r²SCAN predicts that NdTeF (space group P4/nmm) has an EPC constant λ at an n-type doping level of 0.1 electrons/atom (r2SCAN) of 0.58, a logarithmic average phonon frequency ω_log at a doping of 0.1 electrons per atom in r2SCAN of 12.5 meV, a superconducting Tc from an anisotropic r2SCAN calculation with 0.1 extra electrons/atom of 3.4 K and a r2SCAN superconducting transition temperature at a doping of 0.1 electrons per atom of 2.7 K.
r²SCAN gives Y₂S₃ (space group Fddd) an EPC constant λ at an n-type doping level of 0.1 electrons/atom (r2SCAN) of 0.28, a logarithmic average phonon frequency ω_log at a doping of 0.1 electrons per atom in r2SCAN of 19.2 meV, a superconducting Tc from an anisotropic r2SCAN calculation with 0.1 extra electrons/atom of 0.0 K and a r2SCAN superconducting transition temperature at a doping of 0.1 electrons per atom of 0.0 K.